DFT results

crystal & symmetry & system & method & result \\
\hline
LiCuSe & F-43m & - & r²SCAN & computed band gap 0.96 eV \\
Ca2Mg3Pd2 & C2/m & -1% biaxial strain in the (001) plane & r²SCAN & lowest optical phonon at the zone centre (negative if imaginary) 76.32 cm⁻¹ \\
InTi$_{3}$ & I4/mmm, #139 & +2% axial strain along [001] at fixed cross-section & GGA-PBEsol & lowest optical phonon at the zone centre (negative if imaginary) 127.7 cm⁻¹ \\
Ni$_{2}$CoMn$_{3}$ & P4/mmm, #123 & - & MEAM (force field) & volume 11.6 Å³/atom \\